{"formula": "La3IrIn3Ge2", "sg": "P-62m", "xc": "DFT-r2SCAN", "permittivity at 633 nm (ε1)": 7.1, "permittivity at 633 nm (ε2)": 23}